| formula | symmetry | case | theory | remark | result |
|---|---|---|---|---|---|
| HfSn₄Se₁₀ | P3̄m1 | - | optB88-vdW | - | harmonic mean of the directional hole effective masses 0.776 m₀ |
| TiSi₄C₅ | P3m1 | - | SCAN+rVV10 | - | harmonic mean of the directional hole effective masses 0.708 m₀ |
| Li₃VS₂Se₂ | Cmm2 | - | LDA | doubtful | harmonic mean of the directional hole effective masses 1.577 m₀ |
| Mg₂PbSnS₄ | Pmm2 | - | PBEsol | - | harmonic mean of the directional hole effective masses 0.434 m₀ |
| ordered AlSb₀.₅As₀.₅ | P4̄m2 | m/n superlattice, m = 1, n = 1 | PBEsol | - | harmonic mean of the directional hole effective masses 0.190 m₀; modulus of rigidity (Hill average) 33.41 GPa; isotropic Young's modulus in the Voigt–Reuss–Hill (VRH) scheme 84.88 GPa; Voigt-Reuss-Hill Poisson ratio ν_VRH 0.270; HV (empirical estimate) 5.045 GPa; polycrystalline longitudinal elastic wave velocity vl 5.139 km s⁻¹ |
| CsTlCu₂BrCl₃ | P1 | - | r²SCAN | - | harmonic mean of the directional hole effective masses 2.382 m₀; largest normal-mode wavenumber at the simulation cell's Brillouin-zone center 382.1 cm-1; energy of mixing ΔE_mix (reference states: CsTlCu₂Cl₄ and CsTlCu₂Br₄, both in space group I222) -0.017 meV per atom |
| Be₂Si₂P₃Sb | C2 | - | TASK | - | harmonic mean of the directional hole effective masses 0.285 m₀ |
| BeZn3Se2Te2 | Pmm2 | - | r²SCAN | - | harmonic mean of the directional hole effective masses 0.289 m₀ |
| strontium aluminate | Pnma | - | PBEsol | - | harmonic mean of the directional hole effective masses 1.160 m₀; modulus of rigidity (Hill average) 109.1 GPa; isotropic Young's modulus in the Voigt–Reuss–Hill (VRH) scheme 272.2 GPa; Voigt-Reuss-Hill Poisson ratio ν_VRH 0.247; polycrystalline longitudinal elastic wave velocity vl 8.211 km s⁻¹ |
| BaTiNb₂O₈ | P3̄m1 | - | MS0 | doubtful | harmonic mean of the directional hole effective masses 3.614 m₀ |
| InSiO₃ | P3̄1m | - | r²SCAN | - | harmonic mean of the directional hole effective masses 1.024 m₀; largest normal-mode wavenumber at the simulation cell's Brillouin-zone center 882.0 cm-1 |
| Be₂Hg₂Zn₃Te₇ | R3m | - | r²SCAN | - | harmonic mean of the directional hole effective masses 0.259 m₀ |
| ZrPbPtS₆ | P3m1 | - | mTASK | - | harmonic mean of the directional hole effective masses 2.117 m₀ |
| Cs₂CdSeS | Ima2 | - | r2SCAN+D3(BJ)-ATM | - | harmonic mean of the directional hole effective masses 1.776 m₀; energy of mixing ΔE_mix (reference states: Cs₂CdS₂ and Cs₂CdSe₂, both in space group Ibam) 3.204 meV per atom |
| ordered NaBr₀.₇₅Cl₀.₂₅ | Amm2 | - | HSE06 | - | harmonic mean of the directional hole effective masses 2.189 m₀; largest normal-mode wavenumber at the simulation cell's Brillouin-zone center 195.2 cm-1 |
| Zn3Hg3Se2S4 | Cm | - | OFR2 | - | harmonic mean of the directional hole effective masses 0.162 m₀ |
| LiH2I | Pmmn | - | r2SCAN+D3(BJ) | doubtful | harmonic mean of the directional hole effective masses 0.761 m₀ |
| RbNa₂SbO₄ | I4̄2m | - | r²SCAN | doubtful | harmonic mean of the directional hole effective masses 3.483 m₀ |
| CsRbSeF₆ | P3m1 | - | HSE06 | doubtful | harmonic mean of the directional hole effective masses 4.115 m₀ |
| Al₄BAs₃P₂ | R3m | - | LDA | - | harmonic mean of the directional hole effective masses 0.248 m₀ |
| ZrSi₅C₆ | R3 | - | MS1 | - | harmonic mean of the directional hole effective masses 1.068 m₀ |
| GaAlBP₃ | C222₁ | - | r²SCAN | - | harmonic mean of the directional hole effective masses 0.322 m₀ |
| CdSiS3 | R-3 | - | optPBE-vdW | - | harmonic mean of the directional hole effective masses 0.681 m₀; modulus of rigidity (Hill average) 18.07 GPa; isotropic Young's modulus in the Voigt–Reuss–Hill (VRH) scheme 49.90 GPa; C11 142.2 GPa; C12 67.98 GPa |
| RbKSb₂F₈ | C2 | - | BEEF-vdW | doubtful | harmonic mean of the directional hole effective masses 5.650 m₀ |
| Zn3Cd2S2Te3 | Cm | - | MS1 | - | harmonic mean of the directional hole effective masses 0.383 m₀ |
| Sr₂Sc₃InO₈ | Cm | - | r²SCAN | doubtful | harmonic mean of the directional hole effective masses 1.493 m₀ |
| B₇N₄P₃ | I4̄m2 | - | r²SCAN | doubtful | harmonic mean of the directional hole effective masses 0.340 m₀ |
| In2SeI4 | I4/mmm | - | optB88-vdW | - | harmonic mean of the directional hole effective masses 0.426 m₀; modulus of rigidity (Hill average) 6.50 GPa; isotropic Young's modulus in the Voigt–Reuss–Hill (VRH) scheme 16.82 GPa; C11 31.58 GPa; C12 7.90 GPa |
| Ga₃B₄P₇ | I4̄m2 | - | HLE16 | - | harmonic mean of the directional hole effective masses 0.307 m₀ |
| Pb2Sb2O4BrCl | Amm2 | - | PBEsol | doubtful | harmonic mean of the directional hole effective masses 1.935 m₀ |
| Ca₂ZrTiO₆ | C2/m | - | PBEsol | doubtful: two programs disagree under PBEsol | harmonic mean of the directional hole effective masses 0.830 m₀ |
| BaSr₂Y₄O₉ | R3 | - | r²SCAN | doubtful | harmonic mean of the directional hole effective masses 1.677 m₀ |